DFT results

1. diamond cubic Si (Fd-3m), vacancy of Si next to interstitial Li, charge +1, spin 1, about Cs symmetry, nucleus: Si with 4 Si at 2.36 to 2.37 Å, 3.68 Å from the atom with the most spin, mean of 2 alike: r²SCAN on HSE06 geometries net spin on the atom (in its Voronoi cell) 0.036 electrons
2. 4H-SiC (P63mc), B on C's site next to B on C's site, 4H polytype, charge -1, spin 1/2, on the quasi-cubic site of C and the quasi-cubic site of C, about Cs symmetry, nucleus: Si with 3 C at 1.89 to 1.91 Å and 1 B at 1.92 Å, 1.92 Å from the atom with the most spin, mean of 2 alike: PBEsol on HSE06 geometries net spin on the atom (in its Voronoi cell) 0.004 electrons
3. β-silicon nitride, substitutional C impurity at the Si site, charge +1, spin 1/2, about Cs symmetry, nucleus: Si with 4 N at 1.73 to 1.75 Å, 3.34 Å from the atom with the most spin, mean of 2 alike: HSE net spin on the atom (in its Voronoi cell) 0.000 electrons
4. monoclinic HfO2 (P21/c), interstitial Fe, charge +2, spin 2, about Ci symmetry, nucleus: Hf with 7 O at 2.04 to 2.24 Å and 1 Fe at 2.54 Å, 2.54 Å from the atom with the most spin, mean of 2 alike: DD-PBE0 on HSE06 geometries net spin on the atom (in its Voronoi cell) -0.022 electrons
5. alpha-quartz silica (P3₂21), defect pair of a substitutional B impurity at the Si site and interstitial H, charge -1, spin 1/2, about C1 symmetry, nucleus: Si with 4 O at 1.58 to 1.63 Å, 2.37 Å from the atom with the most spin: PBEsol on HSE06 geometries (remark: this charge is never the stable one) net spin on the atom (in its Voronoi cell) 0.001 electrons